an O vacancy with added H near the interface of amorphous Al2O3 on amorphous In3GaZn2O8, 0.6 Å into the amorphous In3GaZn2O8 from interface 2 by DFT-HSE06 (remark: one site in one model; shallow levels aren't counted; the passivant doesn't stay bonded at the defect) -> thermodynamically stable charge state with E_F at the valence band maximum of amorphous In3GaZn2O8 3 e, thermodynamically stable charge state for E_F at the a-In3GaZn2O8 CBM 1 e
amorphous InGaZnO4 of low density (4.75 g/cm³), O atom (bonded to 1 In, 1 Ga and 1 Zn; 3.63 Å from the defect) at interstitial H (charge -1; as a hydroxyl; nearest metals Ga at 2.4 Å, In at 2.5 Å, Zn at 2.7 Å, In at 2.9 Å and In at 3.0 Å) by DFT-r2SCAN (remark: not checked against measurements; a learned potential made the glass; metals trap two of the electrons, and in HSE06 such forms are almost never as stable as charge +1; without the cell's charged background, about 0.2 eV higher per unit of positive charge; with the core hole its sign may differ) -> ΔE_B(O 1s, initial state) with respect to the pristine-film O average -0.07 eV, ΔE_B(O 1s, initial state) with respect to the same site in the defect-free cell 0.03 eV
[TiO(HPO4)(H2O)4] in water, octahedral, singlet, ligand bound by 1 phosphoryl O, protonated at phosphoryl O; ligand, in any protonation state: phosphate by ωB97M-V/SMD//B3LYP-D4 with 12 explicit outer waters -> total IAO charge on the outer water molecules 0.17 e
a-InGaZnO (In:Ga:Zn = 1:4:1) with one O atom replaced by N, O site originally coordinated by three Ga (1.82, 2.03, 2.18 Å) and one In (2.34 Å), E_F at the CBM, referenced to ½N2 and ½O2 by DD-PBE0 (remark: a learned potential made the glass; not checked against measurements, and a related check on crystals missed; one site in one model) -> formation energy of the defect in the +1 charge state 6.77 eV, formation energy of the defect in the -1 charge state 2.85 eV
amorphous Al2O3 surface bearing 7.2 OH groups per nm², reaction O-H* + MoO2Br2 → O-MoO2Br* + HBr at a full inhibitor layer of aniline (bound by aniline + OH* → C6H6N* + H2O; 4.5 per nm²), less one molecule per cell,, lateral cell area: 1.11 nm² by HSE06-D3(BJ)//r2SCAN+rVV10 (remark: not checked against measurements; from a constrained structure, not a true saddle; one patch of a glass that a learned potential made; the products lie above the transition state; the slab has a lower form) -> energy of the transition state with respect to the separated reactants 0.25 eV, inhibitor-induced shift in transition-state energy (inhibited minus uninhibited surface, each at its best site) 1.41 eV
gas-phase silyl group transfer between PtCl2(CO)2 and Si2H6 producing Pt(SiH3)Cl(CO)2 and SiH3Cl by r2SCAN-D4//ωB97X-D3(BJ) (remark: not checked against measurements; a far lower saddle may exist) -> enthalpy of the singlet transition state for step 1 of 2 relative to the separated reactants at 298 K 109.2 kJ/mol
pristine Co(0001), ordered monolayer of the alcohol C8H18O (R-OH → RO* + ½ H2, R = octyl), coverage 3.81 molecules nm⁻², 1 per surface cell by optB88-vdW on rev-vdW-DF2 geometries (remark: this kind of calculation missed its lab check; such changes were mostly too negative; noisy by about 0.05 eV) -> ΔWF upon coating -1.80 eV
wurtzite Al0.75Sc0.25N with silicon substituted on 12.5% of cation sites and a compensating cation-vacancy concentration of 4.17% of cation sites, fully relaxed, single Al28Sc12Si6N48 SQS by r2SCAN+rVV10 (remark: this method missed its lab check) -> high-frequency dielectric constant perpendicular to the c axis 4.85, high-frequency relative permittivity ε_∞ along c 5.02
intermediate in the gas-phase exchange of ligands between HfCl4 and SiH2Cl2 to give HfHCl3 and SiHCl3, in the singlet state, with the new bonds and those yet to be cleaved by ωB97X-D3(BJ) -> entropy with respect to the infinitely separated reactants (298 K, 1 bar) -167.1 J/(mol K), length of the extra hafnium-chlorine bond connecting the two reaction partners 2.71 angstrom, Mayer bond order of the additional Hf–Cl bond between the two reactants 0.35, length of the extra hafnium-silicon bond connecting the two reaction partners 2.97 angstrom, Mayer bond order of the additional Hf–Si bond between the two reactants 0.20, net Hirshfeld charge on the first reactant moiety -0.03 e
the gas-phase dissociative ionization e⁻ + InCpMe → InMe⁺ + Cp + 2 e⁻ by B2GP-PLYP-D3(BJ)//ωB97X-D3(BJ) (remark: not checked against measurements) -> thermochemical threshold E_th(0 K) 8.57 eV
trigonal silicon dioxide (SiO2) (space group P3121, No. 152), low-quartz structure, tension ∥ [2-1-13], all other σ_ij = 0 by DFT-r2SCAN (remark: the indices depend on the axes' setting, which may be turned 180° about c from the usual one) -> separation of the silicon–oxygen neighbours most extended by the load at 15% applied tensile strain 1.672 angstrom, separation of the silicon–oxygen neighbours most extended by the load at 17.5% applied tensile strain 1.689 angstrom, separation of the silicon–oxygen neighbours most extended by the load at 20% applied tensile strain 1.710 angstrom, separation of the silicon–oxygen neighbours most extended by the load at 22.5% applied tensile strain 1.734 angstrom, separation of the silicon–oxygen neighbours most extended by the load at 25% applied tensile strain 1.762 angstrom, separation of the silicon–oxygen neighbours most extended by the load at 27.5% applied tensile strain 1.790 angstrom
amorphous In-Ga-Zn oxide (In:Ga:Zn = 1:2:1), O atom (bonded to 1 In, 1 Ga and 2 Zn; 3.91 Å from the defect) at an O vacancy holding one H (charge +1; as H on metal; the missing O was bonded to 1 In, 1 Ga and 1 Zn; nearest metals Ga at 1.8 Å, In at 2.1 Å, Zn at 2.5 Å, Ga at 2.8 Å and Zn at 3.4 Å) by DFT-r2SCAN (remark: such values missed their lab check; a learned potential made the glass) -> ¹⁷O QCC (C_Q) 1.40 MHz, η (EFG) 0.64
pair of neutral Be and Fe atoms in vacuum, lowest-energy electronic solution found, head-on encounter, energy as E_CM by scalar-relativistic Hartree-Fock (remark: not checked against measurements) -> r_min(E = 3000 eV) 0.1731 angstrom
CsCl-type CdLu, cell and coordinates from the r²SCAN meta-GGA by DFT-HSE06 -> ρ₀λ product (constant mean free path approximation) 12.3 ×10⁻¹⁶ Ω m²
TiN(111) covered by a complete O layer continuing the N sublattice, with H on one third of the O atoms, reaction O-H* + MoCl5 → O-MoCl4* + HCl at a full inhibitor layer of trimethoxy(propyl)silane (bound by Si(nPr)(OMe)3 + H* → SiC5H13O2* + CH4O; 1.8 per nm²), less one molecule per cell,, lateral cell area: 1.62 nm² by optB88-vdW//r2SCAN+rVV10 (remark: not checked against measurements) -> energy of the transition state with respect to the separated reactants -1.45 eV, inhibitor-induced shift in transition-state energy (inhibited minus uninhibited surface, each at its best site) -0.41 eV, ΔE_rxn (separated reactants → adsorbed products) -1.53 eV, reaction energy from the separated reactants to the separated products -0.76 eV
pair of neutral P and Co atoms in vacuum, lowest-energy electronic solution found, head-on encounter, energy as E_CM by scalar-relativistic PBE0 (remark: not checked against measurements) -> r_min(E = 1000 eV) 0.4625 angstrom, r_min(E = 3000 eV) 0.3079 angstrom
Si(100)-(2×1), with one H on each dimer atom, Al atom (bonded to H and 3 Cl) of intact adsorbed AlCl3, coverage 0.85 per nm² by PBEsol ΔSCF on r2SCAN+rVV10 geometries (remark: its lab check passed, but had no case like this; its calibration, in a metal, may not carry over) -> BE(Al 2p3/2) relative to E_vac of the surface prior to adsorption (single-line experimental calibration) 79.57 eV
vitreous ZrO2, one N2 molecule, at the minimum-energy site of one simulation cell, centre 0.74 Å from the closest atom of the guest-free glass, closest contact N···Zr = 2.43 Å by r2SCAN on r2SCAN+rVV10 geometries (remark: not checked against measurements; a learned potential made the glass; bonds of the glass change; for the intact gas, which may also react with the glass) -> incorporation energy E_inc (free-gas reference, negative means bound) 1.97 eV
surface reaction AlH(CH3)(a) → AlH(a) + CH3(a) over Al-terminated TiAl(110) (γ phase) by harmonic transition-state theory on optB88-vdW//rev-vdW-DF2 (remark: the same calculation in rev-vdW-DF2 missed its lab check on barriers; no saddle was found on the path) -> log10 of the forward rate coefficient in s⁻¹ at 200 °C 8.1, log10 of the forward rate coefficient in s⁻¹ at 300 °C 9.0, log10 of the forward rate coefficient in s⁻¹ at 400 °C 9.7, log10 of the site-normalized backward rate constant in s⁻¹ at unit coverages, 300 °C 11.4
TaN (space group P-6m2), Co migration by the vacancy mechanism, on N's site, paired with a vacancy of N, rich limits set by the pure elements or spontaneous vacancies, ignoring other compounds by PBEsol on r2SCAN geometries (remark: the same calculation in r2SCAN missed its lab check; a lower path may be missing; diffusion in real samples may be far faster) -> activation energy for diffusion including vacancy formation in the tantalum-rich limit 4.31 eV, activation energy for diffusion including vacancy formation in the nitrogen-rich limit 6.97 eV
an O vacancy near the interface of amorphous HfO2 on amorphous InGaZn4O7, 0.2 Å into the amorphous HfO2 from interface 1, total charge 0, reaction: the O vacancy + H2 → 2 H on its cations by RPBE (remark: one path at one site in one model; more than one step, with one saddle converged; not checked against measurements) -> E_TS relative to neutral site + H2(g) 1.26 eV
SiH2I2/Ge(100)-p(2×2), clean surface with buckled dimers, coverage 0.78 per nm², reacted: split into SiH2I (on Ge) and I (on Ge), 1 I-Si bond opened by r2SCAN+rVV10 -> d_min(I_ads-Ge_surf) 2.58 angstrom, d_min(Si_ads-Ge_surf) 2.38 angstrom
tetragonal (P42/nmc) Hf0.5Zr0.5O2 co-doped with Gd on 3.12% and Sc on 3.12% of the cation sites, with compensating vacancies on 1.56% of the O sites, fully relaxed, single Hf15Zr15GdScO63 SQS by HSE06 on r2SCAN+rVV10 geometries (remark: the same calculation in r2SCAN+rVV10 missed its lab check) -> E − E_Pca2_1 23.4 meV per formula unit
gaseous MoCpF, name: (cyclopentadienyl)fluoromolybdenum by B2GP-PLYP-D3(BJ)//ωB97X-D3(BJ) (remark: not checked against measurements; spin-contaminated; an electronic state is unsure) -> vertical first electron affinity 0.22 eV